K4SiCN4 (C2/m, monoclinic) by PBEsol+D3(BJ) -> volume per atom 19 Å3/atom
Ba2SnS4 (barium tin sulfide) (Ama2, orthorhombic) by PBEsol -> transverse wave speed c_T in a polycrystalline solid 1.887 km s⁻¹, Debye temperature (elastic) 203.5 K
Ca3MoO6 (calcium molybdenum oxide) (R-3, rhombohedral) by r2SCAN+rVV10 -> m_e* 1.79 m0
cubic SrHfO3 (Pm-3m), at 10 GPa by r²SCAN -> volume per atom 13 Å3/atom
LaTeF (P-6m2, hexagonal) by r²SCAN -> hole eff. mass (directional harmonic avg.) 0.412 m0, G_Hill 39.19 GPa, VRH-averaged elastic modulus E 99.32 GPa, single-crystal elastic constant C11 131.8 GPa, single-crystal elastic constant C12 61.96 GPa
KCuO (potassium copper oxide) (Cmcm, orthorhombic) by r²SCAN (remark: doubtful) -> hole eff. mass (directional harmonic avg.) 0.752 m0
Y3ZnAl3Si2 (yttrium zinc aluminum silicide) (P-62m, hexagonal) by r²SCAN -> volume per atom 20 Å3/atom
In3GaTeSeS2 (Cm, monoclinic) by revPBE0+SOC -> calculated energy gap 2.0 eV